First-principles data

| crystal | case | theory | remark | IIR per cell (E ⊥ surface) [km/mol] |
|---|---|---|---|---|
| α-cristobalite SiO₂(101) with a single-silanol density of 4.9 nm⁻² | band of the O-H stretch of weakly hydrogen-bonded OH bonded to Si (4 modes per cell) at the reacting site after the step O-H* + MoOCl4 → O-MoOCl3* + HCl, cell area 1.6 nm² | rev-vdW-DF2 | not checked against measurements; the product may have lower forms | 110 |